1. Zn4LaBa in P6/mmm, no. 191: r2SCAN lowest Γ-point phonon frequency excluding acoustic modes (imaginary reported as negative) 42.55 cm^-1
2. TiZrBe4 in Immm, no. 71, (001) biaxial strain, ε = +1%: r2SCAN lowest Γ-point phonon frequency excluding acoustic modes (imaginary reported as negative) 82.46 cm^-1